Calculated properties

crystal  symmetry  case  functional  remark  result
Ti-site co-substituted α-PbO2-type TiO2 (1 Bi + 1 Ta, 8-f.u. cell)  -  lowest arrangement found, stress-free, space group P1  r²SCAN+rVV10  not checked against measurements; the α-PbO2-type cell is partly reconstructed; the α-PbO2-type cell's phonons weren't tested  shortest lattice constant 4.664 Å; middle lattice constant 4.999 Å; longest lattice constant 5.532 Å; volume per formula unit 32.20 Å³; largest displacement from an ideal site 0.78 Å
fluorinated monoclinic ZrO2(-111), with 18.0 F per nm²  -  etch step *ZrF4 + *O + HF(g) + H2O(g) → *ZrF4-F + *O-H + H2O(g) (HF splitting its H-F bond over ZrF4 and O, with H2O as the proton's relay), at a site with one Zr that starts bonded to O at 1.97, O at 1.99, O at 2.24, F at 2.02, F at 2.07, F at 2.16 and F at 2.36 Å, 1.33 nm² cell  HSE06-D3(BJ)//r²SCAN+rVV10  not checked against measurements; a barrierless path may exist; a better way to the gas may need less; a higher saddle may lie on the way; no saddle was found; the surface is metastable, as it has a lower form  activation barrier (from the start of the path) 2.31 eV
low quartz (silica)  -  substitutional vanadium on the Si site, charge -1, spin 1, about C2 symmetry, nucleus: Si with 4 O at 1.58 to 1.63 Å, 3.16 Å from the atom with the most spin, mean of 2 alike, the lower in isotropic coupling's size of 2 such  DD-PBE0 on HSE06 geometries  the isotropic part lacks core polarization  isotropic ²⁹Si hyperfine coupling a -4.74 MHz; axial ²⁹Si hyperfine coupling b (A∥ = a + 2b) -0.74 MHz
H_i in a-In-Zn-O (In:Zn = 1:1)  -  -  HSE06 (relaxed in HSE06) + transition-state theory with r²SCAN prefactors  a learned potential made the glass; the activation energy is too high, to judge by measurements  standard deviation over samples of the activation energy of the defect's diffusivity (charge +1, 100 to 400 °C) 0.16 eV
substitutional defect Ge_S in an unsupported 1T-HfS2 sheet one monolayer thick  -  -  dielectric-dependent range-separated hybrid r²SCAN  a shallow level, mostly set by the cell's size; depends on the cell's size; such values missed their lab check  transition level above valence band (+2/+1) 2.01 eV; transition level below conduction band (+2/+1) 1.05 eV; transition level relative to the vacuum level (+2/+1) -5.49 eV
layered hexagonal (held flat) ZnO with Mg on 33.3% of the cation sites  -  clamped to the wurtzite phase's (0001) plane at +2% biaxial strain, one quasi-random Zn32Mg16O48 cell  HSE06 on r²SCAN+rVV10 geometries  this method missed its lab check  calculated band gap (counting any defect levels) 3.62 eV
W  Im-3m  free-standing 0.61 nm diameter [111] nanowire, 5 atoms per repeat, in a competing spin state with moments of up to 0.12 μB that sum to 0.27 μB  DFT-r2SCAN  -  relative energy per 5-atom cell (above its nonmagnetic state) 0.001 eV
*CH3C(O)2CHC(CH2)O → *CH3C(O)2CC(CH2)O + *H over Mo(111)  -  -  rev-vdW-DF2  this method missed its lab check  activation barrier from the adsorbed reactant 0.86 eV
NiHCl* + H* → NiCl* + H2* on NiAl(110) (Al/Ni termination)  -  -  optB88-vdW//rev-vdW-DF2  the same calculation in rev-vdW-DF2 missed its lab check  activation barrier from the separately adsorbed reactants 1.08 eV
Σ3 (111)[1-10] symmetric tilt grain boundary in fluorite CoSi2  -  -  DFT-r2SCAN  not checked against measurements; may include another fault beside the boundary; a lower structure may exist  grain boundary energy 0.920 J/m²; excess volume per area -0.10 Å
Ni2Al3  P-3m1, trigonal  O in an interstitial position (O_i), most stable site, O next to 4 Al, host Ni displaced off the lattice sites, O taken from H2O with release of H2  r²SCAN+rVV10 on rescaled r²SCAN geometries  not checked against measurements  solution energy (without zero-point energy) -0.21 eV; solution energy (with zero-point energy from r2SCAN) -0.45 eV
monoclinic (P21/c) ZrO2 with Sr on 6.25% of the cation sites and compensating vacancies on 3.12% of the O sites, with the dopants filling adjacent cation planes in turn, normal to the polar phase's c axis  -  stress-free, Zr30Sr2O62 cell  DFT-HSE06  not checked against measurements  mean optical permittivity 4.40
monoclinic hafnia  P21/c, monoclinic  substitutional Sn on the Hf site (Sn_Hf), charge -2  DFT-r2SCAN  -  on-site force constant of Sn (softest direction) 10.6 eV/Å²; on-site force constant of Sn (intermediate direction) 13.1 eV/Å²; on-site force constant of Sn (stiffest direction) 14.9 eV/Å²
amorphous Al2O3 surface with an OH density of 7.2 nm⁻²  -  H2 adsorbed on a full inhibitor layer of (diethylamino)trimethylsilane (bound by SiMe3(NEt2) + H* → SiC3H9* + C4H11N; 2.7 per nm²), 1.11 nm² cell  HSE06-D3(BJ)//r²SCAN+rVV10  r2SCAN+rVV10 missed its lab check on layers' densities and losses; one patch of a glass that a learned potential made; the slab has a lower form  molecular adsorption energy (negative if bound) -0.07 eV
YNiGa2  Cmcm  r2SCAN structure, axes a < c < b  r²SCAN with spin–orbit coupling  -  mean Fermi velocity 5.75 ×10⁵ m/s
(Na, Ga)-codoped w-ZnO with Na on 25% and Ga on 25% of cation sites  -  stress-free, one quasi-random Zn24Na12Ga12O48 cell, uniform polarization reversal through the layered hexagonal structure  r²SCAN+rVV10  not checked against measurements  switching barrier 51.0 meV per formula unit; energy of the reversed state relative to the start, with the dopants left in place -3.4 meV per formula unit; spontaneous polarization (half the charge switched along c) 78.5 μC/cm²
gaseous HfCp2Br⁺  -  singlet, cation of: bromobis(cyclopentadienyl)hafnium  ωB97X-D3(BJ)  -  shortest Hf-C distance (center to ligand) 2.443 Å; longest Hf-C distance (center to ligand) 2.475 Å; Hf-Br distance 2.489 Å; smallest Br-Hf-Cp angle 112 degrees; largest Br-Hf-Cp angle 113 degrees; Cp-Hf-Cp angle 135 degrees
adsorbate-free Ru(0001)  -  Al atom (in C2H6Al; bonded to 2 C, and to 3 Ru of the surface) of the adsorbed product of the step AlMe3 → AlMe2* + Me*, coverage 0.99 per nm²  PBEsol ΔSCF on r²SCAN+rVV10 geometries  its lab check passed, but had no case like this; its calibration, in a metal, may not carry over; the product may have lower forms  core-level Al 2p3/2 binding energy (from the Fermi level, calibrated to one measured line) 72.50 eV
the reaction PH* → H* + P* on Al/Rh-terminated RhAl(110)  -  -  optB88-vdW//rev-vdW-DF2  not checked against measurements  reaction energy (each species adsorbed separately) -0.18 eV
reactant complex of the gas-phase abstraction Ir(EtCp)(cod) + CH3 → Ir(cyclo[CH2CH2CHCHCH2CHCHCH])(EtCp) + CH4  -  doublet; cod: 1,5-cyclooctadiene  PW6B95-D3(BJ)//ωB97X-D3(BJ)  not checked against measurements  enthalpy at 298 K relative to the separated reactants -7.3 kJ/mol
CH3O adsorbed on Si-terminated MnP-type RhSi(011) (axes b < a < c)  -  -  RPBE//rev-vdW-DF2  the same calculation in rev-vdW-DF2 missed its lab check  formation energy (against CH4(g), H2O(g) and H2(g)) 0.38 eV
4-layer stack of InSe in AbbA BccB AbbA BccB stacking  -  sites lettered from the bottom, anions in capitals, in an applied vertical field D/ε0, positive upward, atoms held fixed  rev-vdW-DF2  not checked against measurements  out-of-plane electronic polarizability per area over ε0 (slope of the potential step against the field) 30.06 Å
α-PbO2-type TiO2 with 1 Sr for Ti and 2 F for O in 16 formula units  -  lowest arrangement found, stress-free  r²SCAN+rVV10  this method missed its lab check; the rutile cell can't hold a distortion that may lower it; the α-PbO2-type cell is partly reconstructed; these methods wrongly put other TiO2 phases below rutile; the α-PbO2-type cell's phonons weren't tested  energy relative to the rutile phase -47.9 meV per formula unit
adsorbed silver cluster of 3 atoms on clean AlN(10-10)  -  unreacted with the surface  DFT-PBEsol  the same calculation in r2SCAN+rVV10 missed its lab check; the heaped form may be barely stable, or a saddle  energy of the heaped or upright form less the flat-lying form 0.85 eV
the gas-phase ion-pair formation e⁻ + SeH(vinyl) → Se(vinyl)⁺ (rearranged) + H⁻ + e⁻  -  -  CCSD(T)//ωB97X-D3(BJ)  not checked against measurements; a ground state's spin is unsure  thermochemical threshold energy at 0 K 10.84 eV
Rh(CH2CHCHCH2) adsorbate on Rh(211)  -  -  rev-vdW-DF2  -  net Bader charge on the adsorbate -0.02 e; work function change on adsorption (one adsorbate per 1.07 nm²) -0.58 eV; highest harmonic wavenumber of the adsorbate 3092 cm-1
interstitial B at the (101) twin boundary of C54-TiSi2  -  1.24 solute atoms per nm², with a the shortest axis and c the longest  RPBE  not checked against measurements; the solute's site lies off the boundary plane  segregation energy from the same sort of site in bulk TiSi2 (negative if bound) (most stable site) 0.18 eV
MnP-type nickel monosilicide  Pnma, orthorhombic  migration of the Cr_Ni–Va_Ni pair, path: the lowest for long-range travel along one line  DFT-PBEsol  a rival form or path lies close; not checked against measurements  migration barrier at a hydrostatic volume change of -1.5% 2.364 eV; migration barrier at a hydrostatic volume change of +1.5% 2.242 eV; migration barrier at -2% biaxial strain in the (001) plane 2.659 eV; migration barrier at +2% biaxial strain in the (001) plane 1.965 eV; migration barrier at -1% strain under uniaxial stress along [100] 2.431 eV; migration barrier at +1% strain under uniaxial stress along [100] 2.165 eV
TaI3(a) → TaI2(a) + I(a) on the Si-terminated (10-12) face of TaSi2  -  -  rev-vdW-DF2  this method puts whole depositions too far uphill; the surface itself rearranges  reaction energy (each species adsorbed separately) -0.23 eV
aqueous cleavage of the Si-Si bond of Si(OSiH3)3-SiH3 (a cluster model of silicon under its native oxide) by water  -  3 further explicit waters, in pure water, associative path  ωB97M-V/SMD//B3LYP-D4  this method missed its lab check; in ωB97M-V/SMD it lies below a neighboring minimum, so is no barrier from that side  Gibbs energy of the fourth transition state relative to the separated reactants (2 H transfers, 25 °C) 78.1 kJ/mol
tungsten carbide  P-6m2, hexagonal  isolated [10-10] wire in vacuum, 0.97 nm in diameter,, 36 atoms per repeat, as W18C18  PBEsol on rescaled r²SCAN geometries  a slightly lower magnetic state may exist  density of states at the Fermi level 0.508 states/(eV atom)
P-substituted hexagonal MoSi2(10-11) (one Mo site, 2.4 Å below the Si-terminated surface)  -  P relaxes off the site  rev-vdW-DF2  metastable, as a structure with a displaced host atom lies lower  height of P above the clean surface's top atoms -0.87 Å; displacement of P from the lattice site 1.72 Å; distance from P to the nearest Si 2.21 Å; Bader charge of P -1.22 e; largest displacement of a host atom 0.97 Å